We ran transition-state theory on HSE06-D3(BJ)//r2SCAN+rVV10 on the reaction Mo(CO)2(NO)* + H2 → Mo(CO)(NO)(H2)* + CO on amorphous SiO2 with 4.1 OH per nm², carrying the product of O-H* + Mo(MeCp)(CO)2(NO) → O-Mo(CO)2(NO)* + MeCpH (1.45 nm² cell, gas at 10 Pa) (remark: not checked against measurements; one patch of a glass that a learned potential made; the saddle may be that of another motion; the slab has a lower form) and found that its Arrhenius activation energy at 250 °C, relative to the adsorbed state is 1.48 eV, its log10 of the rate constant from the adsorbed state in s⁻¹ at 250 °C is -1.0, its log kb (base 10, backward reaction, s⁻¹) at 250 °C is 12.6 and its log10 of the reaction probability at 250 °C is -13.9.